Computed values

PBEsol predicts that a two-dimensional (2D) nanosheet of SnGeSe<sub>4</sub> (biaxially strained in plane by -2.4%) has a lowest optical phonon at the zone centre (negative if imaginary) of 61.63 cm⁻¹.
rev-vdW-DF2 gives Ge<sub>3</sub>Ga<sub>2</sub>Se<sub>6</sub> (space group R3m) a volume of 22.7 Å³/atom.
PBEsol predicts that Ta<sub>2</sub>NbTiN<sub>4</sub> (space group P3m1) has a lattice constant a of 2.941 Å, a lattice constant c of 21.71 Å, a density of 11.40 g/cm³, a mean distance to the nearest neighbour of 2.165 Å, a shortest distance from Ti to its first shell of neighbours of 2.133 Å and a longest distance from Ti to its first shell of neighbours of 2.153 Å.
PBEsol gives Sr2CuCoO6 (space group P4/mmm) (-2% uniaxial strain along [100]) a magnetic moment of 0.30 μB/atom.
PBE gives In2GeSiO7 (space group Cm) (+1.2% biaxial strain in the (010) plane) an electron effective mass of 0.28 m_e.
PBE predicts that LaCuOSe (space group P4/nmm) (-2% equibiaxial strain in (110)) (remark: doubtful) has a strain normal to the (110) plane of 1.739 %.
PBE gives Pb2ZrHfO6 (space group R3m) (+0.8% uniaxial strain along [0001]) (remark: doubtful) a hole mass (harmonic mean over directions) of 0.975 m_e.
PW91 gives MgO (space group Fm-3m) a hole mass (harmonic mean over directions) of 0.858 m_e.